{"formula": "a-HfO2/a-InGa3Zn2O8 stack", "case": "In atom (bonded to 6 O at 2.09 to 2.38 Å; 2.3 Å from the defect's centre; 2.8 Å into the amorphous InGa3Zn2O8 from the interface) at interstitial H (charge +1; 0.9 Å into the amorphous InGa3Zn2O8 from the interface) in a stack", "xc": "hybrid DFT (HSE06)", "remark": "one small model of the interface", "intrinsic-atomic-orbital (IAO) charge of In (ground state) [e]": 1.24}